First-principles data

CdCu7S5Se3 [P3m1] / r2SCAN / DOS within ~0.4 eV of EF 0.729 states/eV per atom
Fe2Ru9Zn [P4/mmm] / rMS-RPBEl / DOS within ~0.4 eV of EF 1.110 states/eV per atom / spin polarization around the Fermi energy 4.10 % / maximum atom-resolved spin moment 2.201 Bohr magnetons
SrLaZn2Si2 [C2/m] / N12 / DOS within ~0.4 eV of EF 0.506 states/eV per atom
In5AlP2As4 [P4mm], ε_[110] = -1%, uniaxial / HSE06 / DOS within ~0.4 eV of EF 0.346 states/eV per atom
NbWSe2Te2 [P3m1] / vdW-DF-cx (remark: doubtful: the average over energy may be far from the value at the Fermi level itself, and can even change the other way) / DOS within ~0.4 eV of EF 0.469 states/eV per atom
Hf4CN2 [P1], ordering with P1 symmetry, 25% of pairs unlike / PBEsol / DOS within ~0.4 eV of EF 0.287 states/eV per atom / energy difference ΔE with respect to the C2/m ordered configuration -21.68 meV/atom
BaAuAl [Pnma] / PBEsol / DOS within ~0.4 eV of EF 0.629 states/eV per atom
Fe6In2SnSb [P-6m2], AFM, alternating (11-20) planes / PBEsol / DOS within ~0.4 eV of EF 1.185 states/eV per atom / maximum atom-resolved spin moment 2.391 Bohr magnetons / energy relative to the ferromagnetically initialized state 108.6 meV per Fe atom